ScZr2N3 [P-3m1], (10-12) surface; r²SCAN; work function 2.02 eV
tetragonal GaNiTa$_4$ [P4/nbm], (101) surface, no spin; r²SCAN; work function 4.28 eV
orthorhombic Co$_4$Hf$_3$Ge$_2$Si$_2$ [Immm], (121) surface; r²SCAN; work function 4.39 eV
L21 ZnCo$_2$Ge, (110) surface; r²SCAN; work function 4.84 eV